First-principles data

Crystal  Symmetry  System  Functional  Remark  Result
monoclinic HfO2  P21/c  Ca on Hf's site next to S on O's site, charge +4, at a 3-fold site of O, C1 symmetry, local vibrational mode: the 3rd highest of 3  PBEsol at r2SCAN's lattice  its lab check passed, but had no case like this; the structure may be metastable in r2SCAN; may lie within the host's longitudinal optical band  mode frequency (harmonic) 802 1/cm
Ni substituting for W at the Σ7 (321)[-111] symmetric tilt grain boundary in bcc W  -  one Ni atom per 0.38 nm² of boundary, pulled along its normal at 0 K with the lateral lattice held, 60-site bicrystal 5.5 Å across at its narrowest with boundaries 13 Å apart, strain counted from the clean bicrystal's length, tension positive  PBEsol  not fully relaxed  σ_n at ε = 15% 19.0 GPa; σ_n at ε = 18% 20.5 GPa
Ir(EtCp)(cod) adsorbed on Ir(211) precovered with 7.7 CO per nm²  -  1.82 nm² cell, cod: 1,5-cyclooctadiene  RPBE//rev-vdW-DF2  the same calculation in rev-vdW-DF2 missed its lab check on clean surfaces; an adsorbate's ring lies on the surface, and has nearly left its metal; it binds differently on the clean surface  adsorption energy difference from the bare surface (positive if weaker) 1.39 eV
Al  Fm-3m  Si-H pair (Si on Al's site and interstitial H), 108-site supercell, 3.26 Å apart, sharing 2 host neighbours, H beside 4 Al  PBEsol on rescaled r2SCAN geometries  not checked against measurements  binding energy (positive for attraction) -0.011 eV
additional C atom in a-Ru₇₂B₂₈  -  mean over cells, at the highest saddle of the easiest endless path  r2SCAN  a learned potential made the glass  minimum C–host separation 1.89 Å; carbon coordination number 4.7
an As dangling bond (backed by one Al, one Ga and one In) near the interface of Al2O3 on As-terminated In0.5Ga0.5As(001)  -  1.1 Å into the In0.5Ga0.5As from interface 1, the upper As-terminated (001) face of In0.5Ga0.5As against Al2O3, total charge 0, reaction: As-H + H2O → As-OH + H2  RPBE  one path at one site in one model; an end point may not be fully relaxed; may include a change elsewhere in the stack; more than one step, with one saddle converged; not checked against measurements  TS energy vs. isolated neutral passivated site + H₂O(g) 2.40 eV
wet-etch step in which HF and H₃O⁺ in water jointly break the Si-O bond of the SiO₂ cluster model Si(OH)₃-OSi(OSiH₃)₃  -  3 further explicit waters, etchant at 1 mol/L, its parts already together, associative path  PBE0-D3(BJ)/SMD//B3LYP-D4  this method missed its lab check; the change with temperature is unreliable  log10 of the Eyring rate constant per bond (s⁻¹) at 80 °C and 1 M preassociated etchant 1.8
Al–N bond cleavage in AlF₂(H₂O)-NHAl(OH)₂(H₂O) (a cluster model of AlN) by HCl in aqueous solution  -  3 further explicit waters, etchant at 1 mol/L, its parts already together, a path on which the metal first binds the new group  ωB97M-V/SMD//B3LYP-D4  this method missed its lab check; includes the metal's uptake of water; the metal may hold too few waters; forms with a further bridge, which can be much lower, were left out  free energy of the pre-reaction complex with respect to the isolated reactants at 25 °C -45.4 kJ mol⁻¹; ΔG_TS1 referenced to the separate reactants (Al–Cl bond making and H transfer, T = 25 °C) -10.1 kJ mol⁻¹; ΔG(separated reactants → intermediate) at 25 °C, with the bond still intact and a new ligand other than water on the metal -33.1 kJ mol⁻¹; Gibbs free energy of TS2 (Al–N bond cleavage) relative to the separated reactants at 25 °C 28.0 kJ mol⁻¹; ΔG(separated reactants → product complex) at 25 °C -82.6 kJ mol⁻¹
wurtzite AlN  P63mc  Na on Al's site, net spin 3 μB at charge +1 and 2 μB at charge 0  HISS  the spin is unsure; such barriers missed their lab check, and real ones can be far lower  non-radiative hole-capture barrier by Marcus theory, starting from charge state 0 0.07 eV
gas-phase ion-pair formation e⁻ + Co(EtCp)(OH) → Co(OH)⁺ + EtCp⁻ + e⁻  -  -  ωB97M-V//ωB97X-D3(BJ)  not checked against measurements  thermochemical threshold E_th(0 K) 9.80 eV
amorphous indium gallium oxide with an atomic In:Ga ratio of 2:1  -  O atom (bonded to 3 In; 2.82 Å from the defect) at interstitial H (charge -1; as H on metal; nearest metals Ga at 1.7 Å, In at 1.9 Å, In at 2.9 Å, In at 3.2 Å and Ga at 3.6 Å)  LAK on r2SCAN geometries  such values missed their lab check; a learned potential made the glass; usually not the lowest form at this charge  ¹⁷O quadrupole coupling C_Q (eQV_zz/h) 5.27 MHz
wurtzite GaN  P6₃mc  complex formed by a nitrogen interstitial and tin incorporated on the gallium sublattice, in its lowest form at each charge  HSE06  not checked against measurements  change in defect formation energy at -1.5% volumetric strain under hydrostatic deformation, charge state 0 301 meV; change in defect formation energy at +1.5% volumetric strain under hydrostatic deformation, charge state 0 -290 meV; change in defect formation energy at -2% biaxial strain in the (001) plane for charge state 0 818 meV; change in defect formation energy at +2% biaxial strain in the (001) plane for charge state 0 -751 meV; E_form(ε = -1%) − E_form(ε = 0), uniaxial σ ∥ [100], q = 0, lowest-energy orientation 129 meV; E_form(ε = +1%) − E_form(ε = 0), uniaxial σ ∥ [100], q = 0, lowest-energy orientation -145 meV